Computed values

* GdRh2Si2 (space group I4/mmm, No. 139): HSE06 formation energy per atom -1.30 eV atom⁻¹
* zinc-blende BeS (space group F-43m, No. 216): r2SCAN-L formation energy per atom -1.18 eV atom⁻¹; vs experiment: formation enthalpy = -55.8 kcal/mol (298 K)
* CuV2S4 (space group Fd-3m): HSE06 formation energy per atom -1.05 eV atom⁻¹
* AsSeI (space group P21/c, No. 14): HSEsol formation energy per atom -0.19 eV atom⁻¹
* alpha-FeP4 (space group P21/c, No. 14): r2SCAN-L formation energy per atom -0.35 eV atom⁻¹
* Ba2B10O17 (space group P-1, No. 2): r2SCAN formation energy per atom -2.77 eV atom⁻¹
* CuSO4·5H2O (space group P-1): optB86b-vdW formation energy per atom -1.07 eV atom⁻¹; vs experiment: formation enthalpy = -2279.7 kJ/mol for CuSO4(H2O)5
* LaTi2Al20 (space group Fd-3m): optB86b-vdW formation energy per atom -0.26 eV atom⁻¹